Task: estimate the LC-ωPBE-D3(BJ)/SMD//B3LYP-D4 with no outer waters result for the aqueous equilibrium [Sn(H2O)5]²⁺ + C2H4O7P2⁴⁻ ⇌ [Sn(C2H4O7P2)(H2O)2]²⁻ + 3 H2O (ligand, in any protonation state: 1-hydroxyethane-1,1-diphosphonate) (remark: the same calculation in ωB97M-V/SMD missed its lab check; the method's mean absolute error on like measurements is 8.8 log units).
Answer: log10 of the binding constant at 25 °C 43.1

Q: What does LC-ωPBE-D3(BJ)/SMD//B3LYP-D4 with no outer waters give for the aqueous-phase conversion of [Ga(H$_{2}$O)$_{6}$]³⁺ to [Ga(C$_{3}$H$_{6}$NO$_{2}$)(H$_{2}$O)$_{4}$]²⁺ by uptake of C$_{3}$H$_{6}$NO$_{2}$⁻ and loss of 2 H$_{2}$O (ligand, in any protonation state: L-alaninate) (remark: the same calculation in ωB97M-V/SMD missed its lab check; the method's mean absolute error on like measurements is 8.8 log units)?
A: The log10 of the binding constant at 25 °C is 23.8.

Q: What does ωB97M-V/SMD//B3LYP-D4 with 12 explicit outer waters give for the reaction [Ni(H$_{2}$O)$_{6}$]²⁺(aq) + Br⁻(aq) ⇌ [NiBr(H$_{2}$O)$_{5}$]⁺(aq) + H$_{2}$O (remark: this method missed its lab check; the method's mean absolute error on like measurements is 1.8 log units)?
A: The log10 of the binding constant at 25 °C is -0.3 and the standard Gibbs energy of reaction at 25 °C is 1.5 kJ/mol.

Q: What does LC-ωPBE-D3(BJ)/SMD//B3LYP-D4 with no outer waters give for [Cu(H$_{2}$O)$_{4}$]⁺(aq) + C$_{2}$H$_{2}$N$_{3}$⁻(aq) ⇌ [Cu(C$_{2}$H$_{3}$N$_{3}$)(OH)](aq) + 3 H$_{2}$O (ligand, in any protonation state: 1,2,4-triazole) (remark: the same calculation in ωB97M-V/SMD missed its lab check; the method's mean absolute error on like measurements is 8.8 log units)?
A: The log10 of the binding constant at 25 °C is 16.4.

Task: estimate the r2SCAN-D4/SMD//B3LYP-D4 with no outer waters result for the ligand substitution [Ru(NO$_{3}$)(H$_{2}$O)$_{5}$]²⁺ + NO$_{3}$⁻ ⇄ [Ru(NO$_{3}$)$_{2}$(H$_{2}$O)$_{4}$]⁺ + H$_{2}$O in aqueous medium (ligand, in any protonation state: nitrate) (remark: the same calculation in ωB97M-V/SMD missed its lab check; the method's mean absolute error on like measurements is 8.8 log units).
Answer: log10 of the binding constant at 25 °C 6.2

Task: estimate the r2SCAN-D4/SMD//B3LYP-D4 with 12 explicit outer waters result for the aqueous equilibrium [Sr(H2O)9]²⁺ + SO4²⁻ ⇌ [Sr(SO4)(H2O)7] + 2 H2O (ligand, in any protonation state: sulfate) (remark: the same calculation in ωB97M-V/SMD missed its lab check; the method's mean absolute error on like measurements is 1.9 log units).
Answer: log10 of the binding constant at 25 °C 1.4

Q: What does PBE0-D3(BJ)/SMD//B3LYP-D4 with no outer waters give for the ligand substitution [Ni(H$_{2}$O)$_{6}$]²⁺ + C$_{6}$H$_{4}$N$_{3}$⁻ ⇄ [Ni(C$_{6}$H$_{4}$N$_{3}$)(H$_{2}$O)$_{5}$]⁺ + H$_{2}$O in aqueous medium (ligand, in any protonation state: benzotriazole) (remark: the same calculation in ωB97M-V/SMD missed its lab check; the method's mean absolute error on like measurements is 8.8 log units)?
A: The log10 of the binding constant at 25 °C is 9.0.

Task: estimate the PBE0-D3(BJ)/SMD//B3LYP-D4 with 12 explicit outer waters result for the aqueous equilibrium [Ag(H2O)4]⁺ + C2H4NO2⁻ ⇌ [Ag(C2H4NO2)(H2O)2] + 2 H2O (ligand, in any protonation state: glycinate) (remark: the same calculation in ωB97M-V/SMD missed its lab check; the method's mean absolute error on like measurements is 2.2 log units).
Answer: log10 of the binding constant at 25 °C 3.4

Task: estimate the ωB97M-V/SMD//B3LYP-D4 with 12 explicit outer waters plus a DLPNO-CCSD(T) correction found without them result for the aqueous equilibrium [Zn(H2O)6]²⁺ + C2H3N3 ⇌ [Zn(C2H3N3)(H2O)5]²⁺ + H2O (ligand, in any protonation state: 1,2,4-triazole) (remark: the same calculation in ωB97M-V/SMD missed its lab check; the method's mean absolute error on like measurements is 2.3 log units).
Answer: log10 of the binding constant at 25 °C 4.0

Q: What does r2SCAN-D4/SMD//B3LYP-D4 with no outer waters give for the formation of [Co(C$_{2}$H$_{4}$NO$_{2}$)(H$_{2}$O)$_{4}$]⁺ from [Co(H$_{2}$O)$_{6}$]²⁺ and C$_{2}$H$_{4}$NO$_{2}$⁻ with release of 2 H$_{2}$O in aqueous solution (ligand, in any protonation state: glycinate) (remark: the same calculation in ωB97M-V/SMD missed its lab check; the method's mean absolute error on like measurements is 8.8 log units)?
A: The log10 of the binding constant at 25 °C is 13.5.

Q: What does r2SCAN-D4/SMD//B3LYP-D4 with no outer waters give for the aqueous equilibrium [MnCl2(H2O)4] + Cl⁻ ⇌ [MnCl3(H2O)2]⁻ + 2 H2O (remark: the same calculation in ωB97M-V/SMD missed its lab check; the method's mean absolute error on like measurements is 8.8 log units)?
A: The log10 of the binding constant at 25 °C is 7.2.

Task: estimate the PBE0-D3(BJ)/SMD//B3LYP-D4 with 12 explicit outer waters result for the aqueous equilibrium [Ni(H2O)6]²⁺ + F⁻ ⇌ [NiF(H2O)5]⁺ + H2O (remark: the same calculation in ωB97M-V/SMD missed its lab check; the method's mean absolute error on like measurements is 2.2 log units).
Answer: log10 of the binding constant at 25 °C 3.5

Task: estimate the r2SCAN-D4/SMD//B3LYP-D4 with 12 explicit outer waters result for the ligand substitution [Co(H$_{2}$O)$_{6}$]³⁺ + HPO$_{4}$²⁻ → [Co(HPO$_{4}$)(H$_{2}$O)$_{5}$]⁺ + H$_{2}$O in water (ligand, in any protonation state: phosphate) (remark: the same calculation in ωB97M-V/SMD missed its lab check; the method's mean absolute error on like measurements is 1.9 log units).
Answer: log10 of the binding constant at 25 °C 9.8

Q: What does PBE0-D3(BJ)/SMD//B3LYP-D4 with 12 explicit outer waters give for [Mn(H$_{2}$O)$_{6}$]²⁺ + C$_{2}$H$_{6}$O$_{7}$P$_{2}$²⁻ = [Mn(C$_{2}$H$_{6}$O$_{7}$P$_{2}$)(H$_{2}$O)$_{4}$] + 2 H$_{2}$O (aqueous) (ligand, in any protonation state: 1-hydroxyethane-1,1-diphosphonate) (remark: the same calculation in ωB97M-V/SMD missed its lab check; the method's mean absolute error on like measurements is 2.2 log units)?
A: The log10 of the binding constant at 25 °C is 7.3.

Task: estimate the PBE0-D3(BJ)/SMD//B3LYP-D4 with no outer waters result for the aqueous-phase ligand exchange [Zn(HO$_{2}$)$_{2}$(H$_{2}$O)$_{3}$] + HO$_{2}$⁻ ⇌ [Zn(HO$_{2}$)$_{3}$(H$_{2}$O)$_{2}$]⁻ + H$_{2}$O (ligand, in any protonation state: peroxide) (remark: the same calculation in ωB97M-V/SMD missed its lab check; the method's mean absolute error on like measurements is 8.8 log units).
Answer: log10 of the binding constant at 25 °C 7.7

Task: estimate the ωB97M-V/C-PCM//B3LYP-D4 with no outer waters result for the ligand substitution [Cu(H$_{2}$O)$_{6}$]²⁺ + H$_{2}$PO$_{2}$⁻ ⇄ [Cu(H$_{2}$PO$_{2}$)(H$_{2}$O)$_{5}$]⁺ + H$_{2}$O in aqueous medium (ligand, in any protonation state: hypophosphite) (remark: the same calculation in ωB97M-V/SMD missed its lab check).
Answer: log10 of the binding constant at 25 °C 12.6

Task: estimate the LC-ωPBE-D3(BJ)/SMD//B3LYP-D4 with no outer waters result for [Fe(H$_{2}$O)$_{6}$]³⁺(aq) + H$_{2}$NSO$_{3}$⁻(aq) ⇌ [Fe(H$_{2}$NSO$_{3}$)(H$_{2}$O)$_{5}$]²⁺(aq) + H$_{2}$O (ligand, in any protonation state: sulfamate) (remark: the same calculation in ωB97M-V/SMD missed its lab check; the method's mean absolute error on like measurements is 8.8 log units).
Answer: log10 of the binding constant at 25 °C 5.6

Q: What does PBE0-D3(BJ)/SMD//B3LYP-D4 with 12 explicit outer waters give for the reaction [Cu(NH$_{3}$)(H$_{2}$O)$_{2}$]⁺ + NH$_{3}$ ⇌ [Cu(NH$_{3}$)$_{2}$]⁺ + 2 H$_{2}$O in water (remark: the same calculation in ωB97M-V/SMD missed its lab check; the method's mean absolute error on like measurements is 2.2 log units)?
A: The log10 of the binding constant at 25 °C is 5.8.

Task: estimate the ωB97M-V/SMD//B3LYP-D4 with 12 explicit outer waters result for the formation of [Sc(C$_{2}$H$_{6}$O$_{7}$P$_{2}$)(H$_{2}$O)$_{5}$]⁺ from [Sc(H$_{2}$O)$_{7}$]³⁺ and C$_{2}$H$_{6}$O$_{7}$P$_{2}$²⁻ in aqueous solution with release of 2 H$_{2}$O (ligand, in any protonation state: 1-hydroxyethane-1,1-diphosphonate) (remark: this method missed its lab check; the method's mean absolute error on like measurements is 1.8 log units).
Answer: log10 of the binding constant at 25 °C 9.4 and standard Gibbs energy of reaction at 25 °C -53.7 kJ/mol

Task: estimate the ωB97M-V/C-PCM//B3LYP-D4 with no outer waters result for the ligand substitution [In(H$_{2}$O)$_{6}$]³⁺ + C$_{7}$H$_{4}$O$_{3}$²⁻ → [In(C$_{7}$H$_{5}$O$_{3}$)(OH)(H$_{2}$O)$_{4}$]⁺ + H$_{2}$O in water (ligand, in any protonation state: salicylate) (remark: the same calculation in ωB97M-V/SMD missed its lab check).
Answer: log10 of the binding constant at 25 °C 47.4

Q: What does PBE0-D3(BJ)/SMD//B3LYP-D4 with 12 explicit outer waters give for the reaction [TeF$_{5}$(H$_{2}$O)]⁻ + F⁻ ⇌ [TeF$_{6}$]²⁻ + H$_{2}$O in aqueous solution (remark: the same calculation in ωB97M-V/SMD missed its lab check; the method's mean absolute error on like measurements is 2.2 log units)?
A: The log10 of the binding constant at 25 °C is -3.6.

Q: What does PBE0-D3(BJ)/SMD//B3LYP-D4 with no outer waters give for the formation of [Pb(C$_{2}$H$_{3}$O$_{2}$)(H$_{2}$O)$_{3}$]⁺ from [Pb(H$_{2}$O)$_{6}$]²⁺ and C$_{2}$H$_{3}$O$_{2}$⁻ with release of 3 H$_{2}$O in aqueous solution (ligand, in any protonation state: acetate) (remark: the same calculation in ωB97M-V/SMD missed its lab check; the method's mean absolute error on like measurements is 8.8 log units)?
A: The log10 of the binding constant at 25 °C is 9.9.

Q: What does PBE0-D3(BJ)/SMD//B3LYP-D4 with no outer waters give for the aqueous equilibrium [Fe(H2O)6]³⁺ + C3H6NO2⁻ ⇌ [Fe(C3H7NO2)(OH)(H2O)4]²⁺ + H2O (ligand, in any protonation state: L-alaninate) (remark: the same calculation in ωB97M-V/SMD missed its lab check; the method's mean absolute error on like measurements is 8.8 log units)?
A: The log10 of the binding constant at 25 °C is 25.2.

Task: estimate the ωB97M-V/SMD//B3LYP-D4 with no outer waters result for the aqueous equilibrium [Ce(HO2)(H2O)6]²⁺ + HO2⁻ ⇌ [Ce(HO2)2(H2O)5]⁺ + H2O (ligand, in any protonation state: peroxide) (remark: this method missed its lab check; the method's mean absolute error on like measurements is 8.1 log units).
Answer: log10 of the binding constant at 25 °C 10.4 and standard Gibbs energy of reaction at 25 °C -59.6 kJ/mol